First-principles data

amorphous InGaZnO4 of low density (5.24 g/cm³), O atom (bonded to 2 Ga and 2 Zn; 2.85 Å from the defect) at an O vacancy holding one H (charge -1; as H on metal; the missing O was bonded to 2 Ga and 1 Zn; nearest metals Ga at 1.8 Å, Zn at 2.0 Å, Ga at 2.8 Å, Zn at 3.1 Å and Zn at 3.6 Å) by r2SCAN meta-GGA (remark: not checked against measurements; a learned potential made the glass; it may ionize in a larger cell; metals trap two of the electrons, and in HSE06 such forms are almost never as stable as charge +1; without the cell's charged background, about 0.2 eV higher per unit of positive charge; with the core hole its sign may differ) => initial-state contribution to the O 1s binding energy shift from the average over O atoms in the defect-free film 0.70 eV, initial-state oxygen 1s core-electron binding energy minus that of the same atom without the defect -0.04 eV